DFT results

According to DFT (r2SCAN), orthorhombic Rb2WClI2Br3 (Fmm2, No. 42) has a calculated VBM–CBM gap of 0.00 eV.

At the DFT-LDA level, the (1 0 0) surface plane of monoclinic Hf2Ta3VC6 (C2/m, No. 12) (14.1 Å thick film) shows a workfunction of 3.49 eV.

According to r²SCAN+D4, a H_i^× center in tetragonal K2MgCl2I2 (I4/mmm, No. 139) (35-atom host supercell) has a calculated largest energy gap near the Fermi level of 2.800 eV and a calculated E_gap (HOMO-LUMO) of 2.800 eV.

At the MACE-MPA-0 (machine-learned potential) level, rhombohedral Ir3Rh3Pt (R-3, No. 148) shows an incompressibility of 337 GPa.

At the DFT (PBEsol) level, a Pb_Ga center in tetragonal ordered In0.75Ga0.25N (P-4m2, No. 115) (1 in every 8 substituted) (remark: doubtful: the moment doesn't fit the electron count, so bands are partly filled on this k-mesh) shows a calculated E_gap (HOMO-LUMO) of 0.000 eV.

At the DFT-LDA level, the (110) surface of Na5Cl4Br (C2/m) (15.1 Å film) shows a valence band maximum below the vacuum level of 6.57 eV.

According to hybrid DFT (HSE06), YC (C2/m) has an average DOS within approximately ±0.2 eV of the Fermi level of 0.496 states/eV per atom.

At the DFT (PBEsol) level, the (1 0 0) surface plane of tetragonal Pd5Ni2 (I4/mmm, No. 139) (6.7 Å thick film) shows a mean nearest-neighbour distance of 2.523 Å, a film thickness (nucleus to nucleus) of 5.349 Å and a shortest nearest-neighbor distance of 2.319 Å.

According to DFT (r2SCAN), orthorhombic Ta4InSnC2 (Amm2, No. 38) has an average DOS within approximately ±0.4 eV of the Fermi level of 0.433 states/eV per atom.

At the DFT (r2SCAN) level, a Hf_Lu center in monoclinic Sr2LuBiO6 (C2/m, No. 12) (1 in every 4 substituted) (remark: doubtful) shows a net spin magnetisation per cell of 0.335 Bohr magnetons and a maximum spin magnetic moment on a single atom of 0.030 Bohr magnetons.

At the HISS level, Al substituting for B in Mg2Rh5GaB2 (P4/mbm) (1 in 8) shows an average DOS within approximately ±0.4 eV of the Fermi level of 0.207 states/eV per atom.

At the hybrid DFT (HSE06) level, a neutral S-on-Sn antisite in WTiSn2S8 (C2/m) (24-atom cell) (remark: doubtful: the cell's symmetry or starting geometry may have kept it from a lower structure) shows an average DOS within approximately ±0.4 eV of the Fermi level of 0.229 states/eV per atom.